{"formula": "VO", "sg": "P63/mmc", "measured": "VO (Fm-3m): formation enthalpy -418 kJ/mol (298 K)", "xc": "r2SCAN+U", "formation energy [eV atom⁻¹]": -2.1}
{"formula": "Sc4AlN5", "sg": "Pmn21", "xc": "r2SCAN meta-GGA", "formation energy [eV atom⁻¹]": -2.0}
{"formula": "Li6Ba6BeB47", "sg": "P4mm", "xc": "r2SCAN meta-GGA", "formation energy [eV atom⁻¹]": -0.4}
{"formula": "La5Fe2Ga", "sg": "I4/mcm", "xc": "r2SCAN meta-GGA", "formation energy [eV atom⁻¹]": -0.1}
{"formula": "Sc4O", "sg": "Cmce", "xc": "r2SCAN meta-GGA", "formation energy [eV atom⁻¹]": -1.3}
{"formula": "BaNi3Se4", "sg": "P21/c", "xc": "r2SCAN meta-GGA", "formation energy [eV atom⁻¹]": -0.8}
{"formula": "Ti5O8", "sg": "P1", "xc": "r2SCAN+U", "formation energy [eV atom⁻¹]": -3.1}
{"formula": "Fe2O(AsO4)", "sg": "C2/c", "xc": "HSE06 hybrid DFT", "formation energy [eV atom⁻¹]": -1.5}
{"formula": "NiS", "sg": "P4/nmm", "measured": "NiS (phase not stated): formation enthalpy -20.2 kcal/mol, or -0.438 eV/atom", "xc": "r2SCAN+rVV10", "formation energy [eV atom⁻¹]": -0.3}
{"formula": "V2AgAl", "sg": "I4/mmm", "xc": "r2SCAN meta-GGA", "formation energy [eV atom⁻¹]": 0.1}
{"formula": "Ni2TiSiO6", "sg": "P21/c", "xc": "r2SCAN+U", "formation energy [eV atom⁻¹]": -2.4}
{"formula": "CrMoO3", "sg": "P2/c", "xc": "r2SCAN+U", "formation energy [eV atom⁻¹]": -2.1}
{"formula": "TiW3Si2", "sg": "P4mm", "xc": "r2SCAN meta-GGA", "formation energy [eV atom⁻¹]": -0.2}
{"formula": "LaGa3O3", "sg": "P-1", "xc": "r2SCAN meta-GGA", "formation energy [eV atom⁻¹]": -2.0}
{"formula": "NbMoSn2", "sg": "P2/c", "xc": "r2SCAN meta-GGA", "formation energy [eV atom⁻¹]": 0.0}
{"formula": "Fe2AlS4", "sg": "Fd-3m", "xc": "r2SCAN meta-GGA", "formation energy [eV atom⁻¹]": -0.7}
{"formula": "2H-CuFeO2", "sg": "P63/mmc", "measured": "CuFeO2 (R-3m): formation enthalpy -512.9 kJ/mol, or -1.329 eV/atom (298 K)", "xc": "r2SCAN+U", "formation energy [eV atom⁻¹]": -1.3}
{"formula": "Li3NiMnAlMo2O8", "sg": "C222", "xc": "r2SCAN+U", "formation energy [eV atom⁻¹]": -2.2}
{"formula": "Y2MgPdO5", "sg": "Pc", "xc": "r2SCAN meta-GGA", "formation energy [eV atom⁻¹]": -2.9}
{"formula": "MgBe6C2N2", "sg": "R-3m", "case": "no spin", "xc": "r2SCAN meta-GGA", "formation energy [eV atom⁻¹]": -0.7}
{"formula": "MgNiFeSnSe4", "sg": "Pma2", "xc": "r2SCAN+rVV10", "formation energy [eV atom⁻¹]": -0.6}
{"formula": "BaPt2O5", "sg": "C2/m", "xc": "r2SCAN meta-GGA", "formation energy [eV atom⁻¹]": -1.4}
{"formula": "NiCoV2O7", "sg": "Cc", "xc": "r2SCAN+U", "formation energy [eV atom⁻¹]": -2.0}
{"formula": "Cu2Ga", "sg": "I4/mmm", "case": "no spin", "xc": "r2SCAN meta-GGA", "formation energy [eV atom⁻¹]": -0.1}